Q: What does HSE06 give for cation–anion codoped Pca2₁ ZrO2 (La on 12.5% of cation sites, F on 6.25% of anion sites) (σ = 0, Zr28La4O60F4 SQS (one configuration), monodomain, direction 1 = longest axis, direction 3 = +P defined from the fluorite structure) (remark: not checked against measurements)?
A: The stiffness matrix element C44 is 78 GPa, the stiffness matrix element C55 is 63 GPa and the stiffness matrix element C66 is 90 GPa.

Task: estimate the HSE06 result for polar orthorhombic (Pca21) Hf0.5Zr0.5O2 with Sn on 6.25% of the cation sites and uncompensated vacancies on 1.56% of the O sites (stress-free, one quasi-random Hf15Zr15Sn2O63 cell, single domain, axis 1 the long one and 3 along the polarization as counted from fluorite) (remark: not checked against measurements).
Answer: stiffness matrix element C44 87 GPa, stiffness matrix element C55 74 GPa and stiffness matrix element C66 114 GPa

Q: What does r2SCAN give for HfO2 doped with 12.5% V (cation-site basis) in the polar orthorhombic Pca2_1 phase, with 3.12% cation vacancies (cation-site basis) as charge compensation (σ = 0, Hf27V4O64 SQS (one configuration), monodomain, direction 1 = longest axis, direction 3 = +P defined from the fluorite structure) (remark: not checked against measurements)?
A: The stiffness matrix element C44 is 72 GPa, the stiffness matrix element C55 is 51 GPa and the stiffness matrix element C66 is 85 GPa.

Task: estimate the PBEsol result for polar orthorhombic (Pca21) Hf0.5Zr0.5O2 with La on 6.25% of the cation sites and compensating vacancies on 1.56% of the O sites (stress-free, one quasi-random Hf15Zr15La2O63 cell, single domain, axis 1 the long one and 3 along the polarization as counted from fluorite) (remark: not checked against measurements).
Answer: stiffness matrix element C44 81 GPa, stiffness matrix element C55 76 GPa and stiffness matrix element C66 108 GPa

Task: estimate the PBEsol result for Pca2₁ Hf0.25Zr0.75O2 with an uncompensated oxygen-vacancy concentration of 4.69% of the O sublattice (σ = 0, Zr24Hf8O61 SQS (one configuration), monodomain, direction 1 = longest axis, direction 3 = +P defined from the fluorite structure) (remark: not checked against measurements).
Answer: stiffness matrix element C44 83 GPa, stiffness matrix element C55 87 GPa and stiffness matrix element C66 124 GPa

Q: What does HSE06 give for Al-doped polar orthorhombic (Pca2_1) HfO2 with Al on 6.25% of cation sites, compensating vacancies on 1.56% and uncompensated vacancies on 1.56% of the O sites (σ = 0, Hf30Al2O62 SQS (one configuration), monodomain, direction 1 = longest axis, direction 3 = +P defined from the fluorite structure) (remark: not checked against measurements)?
A: The stiffness matrix element C44 is 81 GPa, the stiffness matrix element C55 is 62 GPa and the stiffness matrix element C66 is 109 GPa.

Task: estimate the r²SCAN+rVV10 result for Ba-doped polar orthorhombic Hf0.5Zr0.5O2 (Pca2₁) with Ba on 6.25% of cation sites and charge-compensating vacancies on 3.12% of O sites (σ = 0, Hf15Zr15Ba2O62 SQS (one configuration), monodomain, direction 1 = longest axis, direction 3 = +P defined from the fluorite structure) (remark: not checked against measurements).
Answer: stiffness matrix element C44 87 GPa, stiffness matrix element C55 80 GPa and stiffness matrix element C66 105 GPa

Task: estimate the LDA result for Ga-doped polar orthorhombic ZrO2 (Pca2₁) with Ga on 6.25% of cation sites and charge-compensating vacancies on 1.56% of O sites (coherently strained (111) film, 0% biaxial, disorder represented by one Zr30Ga2O63 quasirandom cell, single ferroelectric domain, 1-axis long, 3-axis parallel to the fluorite-referenced polarization) (remark: not checked against measurements).
Answer: stiffness matrix element C44 69 GPa, stiffness matrix element C55 64 GPa and stiffness matrix element C66 103 GPa

Q: What does PBEsol give for Dy-doped polar orthorhombic Hf0.5Zr0.5O2 (Pca2₁) with Dy on 6.25% of cation sites and charge-compensating vacancies on 1.56% of O sites (σ = 0, Hf15Zr15Dy2O63 SQS (one configuration), monodomain, direction 1 = longest axis, direction 3 = +P defined from the fluorite structure) (remark: not checked against measurements)?
A: The stiffness matrix element C44 is 81 GPa, the stiffness matrix element C55 is 77 GPa and the stiffness matrix element C66 is 112 GPa.

Task: estimate the PBEsol result for polar orthorhombic (Pca21) Hf0.5Zr0.5O2 with Sr on 6.25% of the cation sites and compensating vacancies on 3.12% of the O sites ((111) film at 0% biaxial strain, one quasi-random Hf15Zr15Sr2O62 cell, single domain, axis 1 the long one and 3 along the polarization as counted from fluorite) (remark: not checked against measurements).
Answer: stiffness matrix element C44 80 GPa, stiffness matrix element C55 72 GPa and stiffness matrix element C66 99 GPa

Task: estimate the r²SCAN+rVV10 result for Ba-doped polar orthorhombic Hf0.5Zr0.5O2 (Pca2₁) with Ba on 9.38% of cation sites and charge-compensating vacancies on 4.69% of O sites (σ = 0, Zr15Hf14Ba3O61 SQS (one configuration), monodomain, direction 1 = longest axis, direction 3 = +P defined from the fluorite structure) (remark: not checked against measurements; a more distorted form of the stress-free polar phase is lower).
Answer: stiffness matrix element C44 76 GPa, stiffness matrix element C55 62 GPa and stiffness matrix element C66 79 GPa

Q: What does r²SCAN+rVV10 give for cation–anion codoped Pca2₁ HfO2 (Sc on 3.12% of cation sites, H on 1.56% of anion sites) (σ = 0, Hf31ScO63H SQS (one configuration), monodomain, direction 1 = longest axis, direction 3 = +P defined from the fluorite structure) (remark: not checked against measurements)?
A: The stiffness matrix element C44 is 96 GPa, the stiffness matrix element C55 is 98 GPa and the stiffness matrix element C66 is 138 GPa.

Q: What does r²SCAN+rVV10 give for Pca2₁ HfO2 with an uncompensated oxygen-vacancy concentration of 1.56% of the O sublattice (film orientation: (111), biaxial strain: -2%, cell: Hf32O63, single domain, long axis: 1, polarization direction (fluorite reference): 3) (remark: not checked against measurements)?
A: The stiffness matrix element C44 is 102 GPa, the stiffness matrix element C55 is 110 GPa and the stiffness matrix element C66 is 153 GPa.

Q: What does r²SCAN+rVV10 give for the noncentrosymmetric orthorhombic Pca2₁ polymorph of Hf0.25Zr0.75O2 (σ = 0, Zr24Hf8O64 SQS (one configuration), monodomain, direction 1 = longest axis, direction 3 = +P defined from the fluorite structure) (remark: not checked against measurements)?
A: The stiffness matrix element C44 is 91 GPa, the stiffness matrix element C55 is 93 GPa and the stiffness matrix element C66 is 131 GPa.

Task: estimate the LDA result for Gd-doped polar orthorhombic Hf0.5Zr0.5O2 (Pca2₁) with Gd on 6.25% of cation sites and charge-compensating vacancies on 1.56% of O sites (coherently strained (001) film, 0% biaxial, disorder represented by one Hf15Zr15Gd2O63 quasirandom cell, single ferroelectric domain, 1-axis long, 3-axis parallel to the fluorite-referenced polarization) (remark: not checked against measurements).
Answer: stiffness matrix element C44 85 GPa, stiffness matrix element C55 84 GPa and stiffness matrix element C66 120 GPa

Q: What does PBEsol give for Sr-doped polar orthorhombic ZrO2 (Pca2₁) with Sr on 3.12% of cation sites and charge-compensating vacancies on 1.56% of O sites (coherently strained (111) film, -2% biaxial, disorder represented by one Zr31SrO63 quasirandom cell, single ferroelectric domain, 1-axis long, 3-axis parallel to the fluorite-referenced polarization) (remark: not checked against measurements)?
A: The stiffness matrix element C44 is 81 GPa, the stiffness matrix element C55 is 84 GPa and the stiffness matrix element C66 is 114 GPa.

Q: What does HSE06 give for Pca21-phase ZrO2 with germanium on 3.12% of its cation sites and charge-uncompensated vacancies on 1.56% of its O sites (σ = 0, Zr31GeO63 SQS (one configuration), monodomain, direction 1 = longest axis, direction 3 = +P defined from the fluorite structure) (remark: not checked against measurements)?
A: The stiffness matrix element C44 is 85 GPa, the stiffness matrix element C55 is 76 GPa and the stiffness matrix element C66 is 110 GPa.

Q: What does r²SCAN+rVV10 give for the noncentrosymmetric orthorhombic Pca2₁ polymorph of ZrO2 ((001) film, +3% biaxial strain, single domain, axis 1 = long axis, axis 3 ∥ P (fluorite reference)) (remark: not checked against measurements)?
A: The stiffness matrix element C44 is 79 GPa, the stiffness matrix element C55 is 54 GPa and the stiffness matrix element C66 is 86 GPa.

Task: estimate the r²SCAN+rVV10 result for Pca2₁ ZrO2 with an uncompensated oxygen-vacancy concentration of 1.56% of the O sublattice (film orientation: (111), biaxial strain: -2%, cell: Zr32O63, single domain, long axis: 1, polarization direction (fluorite reference): 3) (remark: not checked against measurements).
Answer: stiffness matrix element C44 91 GPa, stiffness matrix element C55 100 GPa and stiffness matrix element C66 137 GPa

Task: estimate the r2SCAN result for polar orthorhombic (Pca21) ZrO2 with Gd on 6.25% of the cation sites, Ce on 3.12% of the cation sites and compensating vacancies on 1.56% of the O sites (stress-free, one quasi-random Zr29Gd2CeO63 cell, single domain, axis 1 the long one and 3 along the polarization as counted from fluorite) (remark: not checked against measurements).
Answer: stiffness matrix element C44 77 GPa, stiffness matrix element C55 69 GPa and stiffness matrix element C66 100 GPa

Q: What does r2SCAN give for Hf0.5Zr0.5O2 in the polar orthorhombic Pca2_1 structure with Gd replacing 3.12% and Ga replacing 3.12% of the cations, charge-balanced by vacancies on 1.56% of the O sites (σ = 0, Hf15Zr15GdGaO63 SQS (one configuration), monodomain, direction 1 = longest axis, direction 3 = +P defined from the fluorite structure) (remark: not checked against measurements)?
A: The stiffness matrix element C44 is 78 GPa, the stiffness matrix element C55 is 72 GPa and the stiffness matrix element C66 is 112 GPa.

Q: What does LDA give for Pca2₁ HfO2 with an uncompensated oxygen-vacancy concentration of 3.12% of the O sublattice (film orientation: (111), biaxial strain: +2%, cell: Hf32O62, single domain, long axis: 1, polarization direction (fluorite reference): 3) (remark: not checked against measurements)?
A: The stiffness matrix element C44 is 89 GPa, the stiffness matrix element C55 is 85 GPa and the stiffness matrix element C66 is 127 GPa.

Task: estimate the r2SCAN result for polar orthorhombic Hf0.5Zr0.5O2 with Ce substituting for 6.25% of the cations (coherently strained (111) film, -2% biaxial, disorder represented by one Hf15Zr15Ce2O64 quasirandom cell, single ferroelectric domain, 1-axis long, 3-axis parallel to the fluorite-referenced polarization) (remark: not checked against measurements).
Answer: stiffness matrix element C44 90 GPa, stiffness matrix element C55 90 GPa and stiffness matrix element C66 129 GPa

Task: estimate the r2SCAN result for Hf0.5Zr0.5O2 in the polar orthorhombic Pca2_1 structure with Y replacing 3.12% and Gd replacing 3.12% of the cations, charge-balanced by vacancies on 1.56% of the O sites (σ = 0, Hf15Zr15YGdO63 SQS (one configuration), monodomain, direction 1 = longest axis, direction 3 = +P defined from the fluorite structure) (remark: not checked against measurements).
Answer: stiffness matrix element C44 85 GPa, stiffness matrix element C55 77 GPa and stiffness matrix element C66 113 GPa